First-principles data

When a freestanding sheet of ScSb3Se2Te4 is calculated with LDA (remark: doubtful), the IP is 5.11 eV.